{"compound": "RhZr2Te4", "space_group": "C2/m", "method": "r²SCAN+rVV10", "unscreened plasma energy of the conduction electrons [eV]": 2.75, "unscreened plasma energy (minimum over polarisation directions) [eV]": 2.29, "first (lowest) plasmon energy [eV]": 18.18, "solar energy absorption of an opaque layer [%]": 51, "T_vis of a 10 nm film [%]": 38, "energy width ΔE of the hyperbolic window [eV]": 0.00}
{"compound": "Ca2CuSb2", "space_group": "Cmc21", "method": "hybrid DFT (HSE06)", "calculated band-gap energy [eV]": 0.00}